CCSD(T)//ωB97X-D3(BJ) run on gas-phase dissociative ionization e⁻ + HNMe2 → NMe2⁺ (rearranged) + H + 2 e⁻, parent molecule: dimethylamine finished: thermochemical threshold at 0 K = 9.69 eV
CCSD(T)//ωB97X-D3(BJ) run on the gas-phase dissociative electron attachment e⁻ + Ir(Me-amd) → Ir⁻ + Me-amd, Me-amd: N,N'-dimethylacetamidinato (remark: not checked against measurements) finished: thermochemical threshold at 0 K = 1.53 eV